First-principles data

crystal & symmetry & system & theory & result \\
\hline
LuBiO$_3$ & R-3 & - & r²SCAN with spin–orbit coupling & spin-splitting energy ΔE (VB) 0.00 meV; k-linear spin-splitting coefficient of the valence band 0.00 eV Å; energy separation of the spin-split conduction bands 0.00 meV; spin-splitting parameter α of the conduction band 0.00 eV Å \\
Ti2P & P-62m & - & DFT-r2SCAN & imaginary part of the interband dielectric function at 3 eV 14; imaginary part of the interband dielectric function at 5 eV 9.3 \\
Ag$_3$NpF$_8$ & I4/mmm & - & r²SCAN+U & volume 14.4 Å³/atom \\
BaZnGaF$_7$ & P2$_1$/c & - & DFT-r2SCAN & 4p orbital population per Ga atom (occupied states) 0.6; occupied Ga 4p band center relative to the valence band maximum -3.77 eV; 2p orbital population per F atom (occupied states) 5.7; occupied F 2p band center relative to the valence band maximum -2.29 eV \\
Zr3NiPtAuZn3 & P-6 & - & DFT-r2SCAN & N(E$_F$) 0.57 per eV per atom \\
Sc$_4$AuC$_2$ & Cmcm & - & DFT-r2SCAN & electric field gradient V$_{zz}$ at C 0.45 ×10²¹ V/m²; EFG asymmetry parameter η at the C site 0.88 \\
NbRhIn & P6$_3$/mmc & - & DFT-r2SCAN & CIE 1976 lightness 82; colour parameter a* 1; b* coordinate in CIELAB colour space 0.00; chroma C* 1 \\
S (elemental sulfur) & C2 & - & r²SCAN+rVV10 & 3p orbital population per S atom (occupied states) 4.1; occupied S 3p band center relative to the valence band maximum -3.39 eV \\
NaYCoCl$_6$ & P-31c & - & DFT-HSE06 & computed minimum vertical gap between the valence and conduction bands 4.56 eV \\
Ba$_3$CeMgS$_6$ & R-3c & - & r²SCAN+rVV10 & electric field gradient V$_{zz}$ at Mg -0.41 ×10²¹ V/m²; EFG asymmetry parameter η at the Mg site 0.00; Mg quadrupolar coupling magnitude 1.95 MHz; highest nuclear quadrupole resonance frequency of magnesium 0.586 MHz; electric field gradient V$_{zz}$ at S -0.13 ×10²¹ V/m²; EFG asymmetry parameter η at the S site 0.75 \\
Sr$_5$Pb$_4$ & Pnma & - & DFT-r2SCAN & 6s orbital population per Pb atom (occupied states) 1.8; normalized first moment of the occupied Pb 6s projected density of states about E$_F$ -8.10 eV; 6p orbital population per Pb atom (occupied states) 3.7; normalized first moment of the occupied Pb 6p projected density of states about E$_F$ -1.17 eV \\
TiV$_2$Pt$_9$ & P4/mmm & - & r²SCAN with spin–orbit coupling & anisotropy constant K 0.58 MJ/m³; MCA energy 0.32 meV per magnetic atom; magnetic polarization J (spin only) 0.20 T \\
K(H$_2$S)(SH) & Cmc2$_1$ & - & r²SCAN+rVV10 & electric field gradient V$_{zz}$ at K 1.23 ×10²¹ V/m²; EFG asymmetry parameter η at the K site 0.68; K quadrupolar coupling magnitude 1.80 MHz; highest nuclear quadrupole resonance frequency of potassium 0.965 MHz \\
MgPd$_5$ & C2/m & - & DFT-r2SCAN & Fermi-level DOS projected onto Pd 4d orbitals (per eV per Pd atom) 1.34 \\
MnNi$_4$Cu$_3$ & P2/c & - & DFT-r2SCAN & N(E$_F$) 0.77 per eV per atom \\
VOF2 & P1 & - & r²SCAN+U & C44 58.3 GPa; C55 62.2 GPa; C66 60.2 GPa; C14 -24.0 GPa; C15 0.9 GPa; C16 -2.4 GPa \\
Ti$_4$RhZn & P4/mmm & - & DFT-r2SCAN & volume 15.7 Å³/atom \\
CrZn12 & I4/mmm & - & DFT-r2SCAN & on-site magnetic moment m_Cr 3.85 μB \\
NaSr$_3$Be$_3$(BO$_3$)$_3$F$_4$ & R3m & - & DFT-r2SCAN & electric field gradient V$_{zz}$ at Na -0.95 ×10²¹ V/m²; EFG asymmetry parameter η at the Na site 0.00; Na quadrupolar coupling magnitude 2.38 MHz; highest nuclear quadrupole resonance frequency of sodium 1.19 MHz; electric field gradient V$_{zz}$ at Sr -2.21 ×10²¹ V/m²; EFG asymmetry parameter η at the Sr site 0.61 \\
Sc6P5Se & C2/m & - & DFT-r2SCAN & electric field gradient V$_{zz}$ at Se -0.19 ×10²¹ V/m²; EFG asymmetry parameter η at the Se site 0.59 \\
CsGaSiO4 & P63 & - & DFT-r2SCAN & energy separation ΔE to the next valence band 0.00 eV \\
ErMn$_6$Sn$_6$ & P6/mmm & 119Sn Mössbauer spectrum & DFT-r2SCAN & site-averaged isomer shift δ$_{IS}$ (CaSnO$_3$ or SnO$_2$ reference) 1.90 mm/s \\
CuGaRhO4 & Imma & - & DFT-r2SCAN & volume 10.6 Å³/atom \\
Li2PbMg3O6 & C2/m & - & r²SCAN with spin–orbit coupling & spin-splitting energy ΔE (VB) 0.00 meV; k-linear spin-splitting coefficient of the valence band 0.00 eV Å; energy separation of the spin-split conduction bands 0.00 meV; spin-splitting parameter α of the conduction band 0.00 eV Å \\